[DFT-HSE06] hexagonal BN, defect pair of a nitrogen-on-boron antisite defect and a boron-on-nitrogen antisite defect, at the measured lattice, charge +1, spin 1/2, about Cs symmetry, nucleus: N with 1 N at 1.34 Å and 2 B at 1.45 to 1.54 Å, with the most spin (remark: the sign means little, as η is near 1): quadrupolar coupling constant CQ for nitrogen-14 = 3.04 MHz, asymmetry parameter η = 0.91
[r2SCAN on HSE06 geometries] wurtzite AlN in P63mc, Ge on Al's site next to O on N's site, charge -1, spin 1/2, about C1 symmetry, nucleus: N with 4 Al at 1.88 to 1.90 Å, 3.47 Å from the atom with the most spin (remark: this charge is never the stable one): quadrupolar coupling constant CQ for nitrogen-14 = 0.16 MHz, integrated spin magnetization in the atom's Voronoi volume = 0.040 electrons